Calculations on monoclinic Ag2 Ba8 Pd1 Pt1 in #10 with DFT (r2SCAN) yield an elastic constant (C11) of 23.0 GPa and an elastic constant (C13) of 12.7 GPa.

With r2SCAN+rVV10 with HSE06 band edges, we obtain for the NbAs(001) [I4$_{1}$md]/AgTcO$_{4}$(001) [I4$_{1}$/a] contact (remark: this method failed a lab check: a barrier's change between two metals on one substrate) an electron barrier of 0.11 eV.

Calculations on PO2F in P212121 with r2SCAN+rVV10 yield a rms displacement at 298 K (P, a) of 0.086 Å, a rms displacement at 298 K (P, b) of 0.113 Å, a rms displacement at 298 K (P, c) of 0.106 Å, a rms displacement at 298 K (O, a) of 0.118 Å, a rms displacement at 298 K (O, b) of 0.170 Å and a rms displacement at 298 K (O, c) of 0.131 Å.

With r2SCAN with HSE06 band edges, we obtain for Mg on Cu's site in BaCu2O2 in I41/amd (in the growth that favours it most) (remark: further charges may be stable) a formation energy with Fermi level at valence band top (charge +1) of 0.92 eV.

Calculations on triclinic Br5 Pu1 Sn1 in #2 with r2SCAN+rVV10 yield a cohesive energy of 3.50 eV/atom and a density of 5.54 g/cm³.

With r2SCAN+rVV10, we obtain for ZnS2O6F2 in P-3 (at 300 K) a lattice thermal conductivity of 1.9 W/(m K), an isotopically pure lattice thermal conductivity of 2.0 W/(m K), a lattice thermal conductivity in 100 nm grains of 1.7 W/(m K), a lattice thermal diffusivity of 0.91 mm²/s and a heat capacity weighted anharmonic linewidth percent of frequency of 3.1.

Calculations on F on O's site in TbBi2O4Br in P4/mmm (in the growth that favours it most) with r2SCAN with HSE06 band edges yield a formation energy with Fermi level at valence band top (charge 0) of 0.62 eV.

With DFT (r2SCAN), we obtain for an isolated S solute atom in tetragonal W$_{5}$Si$_{3}$ (remark: it replaces W; with a chemical potential of 0.0 eV for the replaced atom) a heat of solution from its element of 1.51 eV.

With DFT (r2SCAN), we obtain for tetragonal Ga1 Ir1 Pd1 Sc1 in #119 a quadrupole coupling size (Ir) of 145 MHz and a highest NQR line (Ir) of 72.5 MHz.

With HSE06 + SOC, we obtain for holes in CuGaSiSe4 in I-4 a Seebeck coefficient at 300 K (doping 1e+18 per cm³) of 551 μV/K, a Seebeck coefficient at 300 K (doping 1e+19 per cm³) of 364 μV/K, a Seebeck coefficient at 300 K (doping 1e+20 per cm³) of 222 μV/K and a Seebeck coefficient at 300 K (doping 1e+21 per cm³) of 111 μV/K.

With DFT (r2SCAN), we obtain for LaFeP in P4/nmm (remark: The state that began with all its spins parallel has moments of quite other sizes, and lies 63 meV per spin above this order in r2SCAN+rVV10, which is far less than in the model. So its spins don't follow the model, and none of these values can be relied on) a mean spins by Hirshfeld partitioning (Fe) of 0.95 μB.

Calculations on tetragonal Fe1 Si2 V5 in #115 with r2SCAN + SOC yield an orbital moments (spins along c, Fe) of 0.033 μB and an orbital moments (spins along a, Fe) of 0.023 μB.

Calculations on fluorine substituting for oxygen in cubic Na3 O3 Sb1 in #217 (in the growth environment that most promotes this defect) with r2SCAN with HSE06 band edges yield a formation energy with Fermi level at valence band top (charge +1) of -0.58 eV.

With DD-RSH-CAM, we obtain for aluminum substituting for magnesium in monoclinic Ba1 Mg3 N4 Ti1 in #8 (on the 2a site, fractional coordinates 0.65, 0, 0.83) (remark: further charges may be stable) a transition level below conduction band (+1/0) of 0.35 eV.

Calculations on hexagonal Cr1 Rh3 in #194 with r2SCAN + SOC yield a magnetic anisotropy constant of 0.32 MJ/m³ and a magnetic anisotropy energy of 0.11 meV per magnetic atom.

Calculations on the 193Ir Mössbauer spectrum of orthorhombic Al6 Ir1 Rh5 in #65 with DFT (r2SCAN) yield a quadrupole splitting (Ir) of -0.19 mm/s.